Simulation summary

WB(001)/cubic SrZrO₃(100) interface by r²SCAN+rVV10 => minimum distance across the interface d_min 2.10 angstrom, interface dipole 1.44 eV